[r²SCAN] O at the Σ13 (431)[1̄11] symmetric tilt grain boundary in fcc Cu, one solute per 0.98 nm² of GB, occupying the Cu site that is most compressed (remark: this method missed its lab check; the solute relaxes over 1 Å off that site): segregation energy with respect to the interstitial solute in bulk Cu (negative if bound) = -0.17 eV